crystal	symmetry	theory	remark	theoretical least direct gap [eV]
F6 Fe1 K2 Mg1	P4/mmm, tetragonal	r²SCAN	-	1.31
Lu1 Pb2 S4 Tl1	Cmmm, orthorhombic	HSE	-	1.79
B1 F4 Na1	P21/m, monoclinic	r²SCAN	-	9.06
O4 Si1 Sm2 Te1	P4/nbm, tetragonal	GGA-PBE	4f levels left out	1.31
CaBe(CO3)F2	Pm	HSE	-	8.13
As2 Cu1 Ga1 Li2	I-42d, tetragonal	HSE	-	1.01
CuBO2 delafossite	-	HSE	-	3.30
tetragonal scheelite BiVO4	-	r2SCAN+U	-	2.52